DFT results

According to DFT-HSE06, GaFe3N4 [#121] has a calculated VBM–CBM gap of 2.1 eV. According to HSEsol, BiInAu4Cs4 [#82] has a calculated VBM–CBM gap of 0.2 eV.